Calculated properties

MACE-MPA-0 (machine-learned potential) gives monoclinic Cu2HgTiSe2Te2 in C2 (remark: without LO-TO splitting) a highest Γ-point phonon frequency of 269 cm-1.

SG4 gives trigonal ZnHg2STe2 in P3m1 (remark: without LO-TO splitting) a highest Γ-point phonon frequency of 253 cm-1.

PET-MAD-S 1.6+D3(BJ) (machine-learned potential) predicts that monoclinic In3GaAs3Bi in Cm (remark: without LO-TO splitting) has a highest Γ-point phonon frequency of 228 cm-1.

MACE-MPA-0 (machine-learned potential) predicts that tetragonal TaNi5Al4 in P4/mmm (remark: without LO-TO splitting) has a highest Γ-point phonon frequency of 331 cm-1.

PET-MAD-S 1.6 (machine-learned potential) gives tetragonal InGaAlN3 in I4mm (remark: without LO-TO splitting) a highest Γ-point phonon frequency of 698 cm-1.

DFT-PBEsol predicts that rhombohedral Ag2NiAl4 in R-3m (remark: without LO-TO splitting) has a highest Γ-point phonon frequency of 293 cm-1.

SevenNet-l3i5 (machine-learned potential) predicts that tetragonal SrY2Cl8 in P4/mmm (remark: without LO-TO splitting) has a highest Γ-point phonon frequency of 252 cm-1.

r2SCAN+D3(BJ) gives triclinic C4H12Br6O4Ta2 in P-1 (P = 1 GPa) (remark: without LO-TO splitting) a highest Γ-point phonon frequency of 3178 cm-1.

MACE-MPA-0+D3(BJ) (machine-learned potential) gives monoclinic C34H28N4 in C2/m (remark: without LO-TO splitting) a highest Γ-point phonon frequency of 3119 cm-1.

AM05+U predicts that RbKZnSe in F-43m (remark: without LO-TO splitting) has a highest Γ-point phonon frequency of 107 cm-1.

MACE-MPA-0 (machine-learned potential) gives cubic MnNiZn6 in Fm-3m (remark: not the ground state; without LO-TO splitting) a highest Γ-point phonon frequency of 222 cm-1.

SevenNet-0 (machine-learned potential) predicts that tetragonal SrFe2ZrO6 in P4/mmm (remark: without LO-TO splitting) has a highest Γ-point phonon frequency of 728 cm-1.

MACE-MPA-0 (machine-learned potential) gives cubic Hf3Ir in Pm-3n (remark: without LO-TO splitting) a highest Γ-point phonon frequency of 132 cm-1.

PET-OMat-S (machine-learned potential) predicts that monoclinic CoNi2 in C2/m (remark: without LO-TO splitting) has a highest Γ-point phonon frequency of 276 cm-1.

DFT-PBEsol gives trigonal Na3LaAs2 in P-3m1 (remark: without LO-TO splitting) a highest Γ-point phonon frequency of 235 cm-1.

SevenNet-l3i5 (machine-learned potential) gives tetragonal Pb4ZnSeTe4 in I4/mmm (remark: without LO-TO splitting) a highest Γ-point phonon frequency of 228 cm-1.